When Y2OsO6 (P42/mnm) is calculated with r2SCAN, the energy of formation is -2.61 eV per atom.

We ran r2SCAN on Hf2C (P42/mnm) and found that its energy of formation is -0.70 eV per atom.

When cubic zirconium aluminum nitride Zr$_{3}$Al$_{3}$N (Fd$\bar{3}$m) is calculated with r2SCAN, the energy of formation is -0.94 eV per atom.

When monoclinic Sr$_{6}$Pb$_{12}$O$_{4}$H$_{4}$S$_{15}$Br$_{2}$ (C2/m) is calculated with vdW-DF3-opt2, the energy of formation is -1.26 eV per atom.

We ran r2SCAN on rhombohedral scandium titanium carbide ScTiC (R$\bar{3}$m) and found that its energy of formation is -0.60 eV per atom.

When Li4Ti5O12 (Imma) is calculated with HSE06, the energy of formation is -2.95 eV per atom.

When trigonal VSbI$_{2}$ (P$\bar{3}$m1) is calculated with r²SCAN+rVV10, the energy of formation is -0.61 eV per atom.

We ran r2SCAN on cubic francium protactinium oxide FrPaO$_{3}$ (Pm$\bar{3}$m) and found that its energy of formation is -3.21 eV per atom.